Within DFT (r2SCAN), the point defect Ca_{Y} in CuS2Y [P2_1/c, no. 14] (sublattice concentration 1/8) is found to have a cell parameter a of 6.393 Å, a lattice constant b of 6.985 Å, a c-axis length of 6.763 Å, a mean distance between the dopant and its 11 nearest neighbours of 3.044 Å and a volume change per atom of 0.778 %.
Zr3Au2In [P4/mmm] was studied in DFT (r2SCAN), where its cell parameter a equals 3.129 Å, its c-axis length equals 12.45 Å, its density ρ equals 10.66 g cm⁻³, its average nearest-neighbour interatomic distance equals 3.001 Å and its shortest interatomic distance equals 2.972 Å.